With GGA-PBEsol, we obtain for Au4In5Sn3 in I-42m a DOS near E_F (about ±0.4 eV) of 0.351 states/eV per atom. With GGA-PBEsol, we obtain for the (10-11) surface of AgCu2Sn4 in R-3m (7.4 Å film) a DOS near E_F (about ±0.2 eV) of 0.405 states/eV per atom.